DFT results

Calculations on Sr4GaSi3 (Pmm2) (+1% uniaxial strain along [001]) with PBEsol+D3(BJ) yield a theoretical band gap of 0.0 eV.

Calculations on Mg2Mn2S3Te (R3m, rhombohedral) with HSE yield an enthalpy of formation of -1.2 eV/atom.

With r²SCAN, we obtain for Mo2CuCo5 (Amm2, orthorhombic) (remark: doubtful: a missing or small moment may come from starting with too little spin, or none) a reflectivity R(λ = 589 nm) of 69.22 %, a n(589 nm) of 4.856 and an extinction coefficient k at 589 nm of 5.368.

With vdW-DF-C09, we obtain for Hg2CuTi-type Ti2FeGa a DOS within ~0.2 eV of E_F of 1.662 states/eV per atom and a mean Fermi velocity ⟨v_F⟩ of 1.524 10⁵ m/s.